First-principles data

HfTaC₂ (space group P4/mmm) was studied in DFT-r2SCAN, where its formation energy from the elements equals -0.98 eV atom⁻¹. Within DFT-PBE, matlockite PbFCl(100) surface (thickness t = 6.0 Å) is found to have an ionization energy of 6.31 eV.